Q: What does r2SCAN meta-GGA give for fluorine incorporated in place of oxygen in a low-density amorphous InGaZnO4 network (mass density 5.53 g/cm³) (parent site O, CN = 3: Zn (1.96 Å), In (2.05 Å), In (2.07 Å)) (remark: a learned potential made the glass; not checked against measurements; one site in one model)?
A: The reaction energy of filling the O vacancy (negative if favourable) (from ½F2, charge 0 when empty and +1 when filled, Fermi level at the conduction band minimum) is -4.69 eV and the reaction energy of filling the O vacancy (negative if favourable) (from ½F2, charge +2 when empty and +1 when filled, Fermi level at the conduction band minimum) is -5.13 eV.

Task: estimate the DD-PBE0 result for a substitutional nitrogen impurity (N_O) in amorphous In-Ga-Zn-O of composition In:Ga:Zn = 1:4:1 (at the oxygen site whose three bonds to gallium measured 1.83, 1.87 and 1.97 Å before defect formation) (remark: a learned potential made the glass; not checked against measurements, and a related check on crystals missed; one site in one model).
Answer: reaction energy of filling the O vacancy (negative if favourable) (from ½N2, charge 0 when empty and -1 when filled, Fermi level at the conduction band minimum) -1.25 eV and reaction energy of filling the O vacancy (negative if favourable) (from ½N2, charge +2 when empty and -1 when filled, Fermi level at the conduction band minimum) -2.85 eV

Q: What does HSE06 hybrid DFT give for N on O's site in amorphous In-Ga-Zn oxide (In:Ga:Zn = 3:1:1) (at an O site originally bonded to Zn at 2.07 Å, In at 2.12 Å, In at 2.16 Å, In at 2.22 Å) (remark: a learned potential made the glass; not checked against measurements, and a related check on crystals missed; one site in one model)?
A: The reaction energy of filling the O vacancy (negative if favourable) (from ½N2, charge 0 when empty and -1 when filled, Fermi level at the conduction band minimum) is 0.12 eV and the reaction energy of filling the O vacancy (negative if favourable) (from ½N2, charge +2 when empty and -1 when filled, Fermi level at the conduction band minimum) is 0.07 eV.